Calculated properties

With r²SCAN+rVV10, we obtain for rhombohedral Br6 Ca1 Cl6 Cr3 Cs1 Rb3 [R-3] a density ρ of 3.76 g/cm3, an energy relative to the most stable decomposition products of 19 meV atom⁻¹ and a cohesion energy of 3.51 eV atom⁻¹.
With r²SCAN, we obtain for NbMn2GaC2 [P63/mmc] a compression modulus of 171 GPa.
With r²SCAN, we obtain for Nb4Ga2C [Fd-3m] a compression modulus of 205 GPa.
With r²SCAN, we obtain for rhombohedral F3 Ir2 K3 O6 [R-3c] a largest local moment of 0.61 μB, a μ_0M_s of 0.00 T and an E(lowest non-FM order) − E(FM) of -113 meV per magnetic atom.
Calculations on trigonal K1 La1 O9 Re1 Sr1 Ti2 [P3c1] with r²SCAN+U yield a compression modulus of 193 GPa.
With r²SCAN+rVV10, we obtain for TiRu2O7 [P42/mnm] a ΔH_f of -1.73 eV atom⁻¹.
With HSE06, we obtain for rhombohedral As1 Be1 Ga1 Te1 [R3m] (no spin) a ΔH_f of -0.31 eV atom⁻¹.
Calculations on monoclinic Fe5 O15 Ta3 [C2/c] with r²SCAN yield a net spin moment of 0.00 μB per atom.